ordered W0.5Mo0.5N2 (space group P63/mmc, hexagonal); DFT (r2SCAN); density 9.75 g/cc; cohesive energy (E_coh) 5.67 eV atom⁻¹; total DOS at the Fermi energy 0.13 per eV per atom
NaMnAs (space group P4/nmm, tetragonal); r2SCAN+rVV10; density 4.20 g/cc; energy relative to competing phases -168 meV atom⁻¹; cohesive energy (E_coh) 3.22 eV atom⁻¹; vs experiment: density 4.09 g/cm³ (Cu2Sb type, measured density)
YCu3Sb3 (space group P63/m, hexagonal); r2SCAN+rVV10; density 7.72 g/cc; energy relative to competing phases 56 meV atom⁻¹; cohesive energy (E_coh) 3.94 eV atom⁻¹; total DOS at the Fermi energy 0.27 per eV per atom
Bi2B9S9 (space group P-1, triclinic), NM calculation; r2SCAN+rVV10; density 3.83 g/cc; cohesive energy (E_coh) 4.87 eV atom⁻¹; total DOS at the Fermi energy 0.003 per eV per atom
Ag2TeO2 (space group P-3m1, trigonal); r2SCAN+rVV10; density 6.32 g/cc; energy relative to competing phases 243 meV atom⁻¹; cohesive energy (E_coh) 3.34 eV atom⁻¹
Y3InN4 (space group R-3m, rhombohedral); DFT (r2SCAN); density 6.43 g/cc; energy relative to competing phases 41 meV atom⁻¹; cohesive energy (E_coh) 5.69 eV atom⁻¹
Hf5B2 (space group C2/m, monoclinic); DFT (r2SCAN); density 12.79 g/cc; energy relative to competing phases 12 meV atom⁻¹; cohesive energy (E_coh) 6.76 eV atom⁻¹; total DOS at the Fermi energy 0.40 per eV per atom
ScRhP (space group Pnma); DFT (r2SCAN); density 6.56 g/cc; energy relative to competing phases -70 meV atom⁻¹; cohesive energy (E_coh) 5.68 eV atom⁻¹; total DOS at the Fermi energy 0.64 per eV per atom
V2ZnSn2 (space group I4/mmm); DFT (r2SCAN); density 7.57 g/cc; energy relative to competing phases 152 meV atom⁻¹; cohesive energy (E_coh) 3.43 eV atom⁻¹; total DOS at the Fermi energy 0.23 per eV per atom
Zn3TeO6 (space group R3, rhombohedral); DFT (r2SCAN); density 6.50 g/cc; energy relative to competing phases 30 meV atom⁻¹; cohesive energy (E_coh) 3.82 eV atom⁻¹
Ag2S2O5 (space group P21/c, monoclinic); r2SCAN+rVV10; density 4.79 g/cc; energy relative to competing phases 31 meV atom⁻¹; cohesive energy (E_coh) 3.93 eV atom⁻¹
Ga2MoO5 (space group P21/c); DFT (r2SCAN); density 6.48 g/cc; energy relative to competing phases 26 meV atom⁻¹; cohesive energy (E_coh) 5.26 eV atom⁻¹; total DOS at the Fermi energy 0.05 per eV per atom